Task: estimate the r2SCAN+rVV10 result for a surface Cu atom (bonded to 8 Cu, and to C of the adsorbate; 0.1 Å above the adsorbate-free surface's top heavy atom; one of 4 alike) beside intact adsorbed Mo(CO)6 on adsorbate-free Cu(100) (surface concentration Γ = 0.99 nm⁻²) (remark: at best metastable, as a reacted form is lower).
Answer: length of the shortest copper–copper bond 2.52 angstrom, Cu-Cu bond length (max) 2.56 angstrom and Cu(surface)-C(adsorbate) bond distance 2.03 angstrom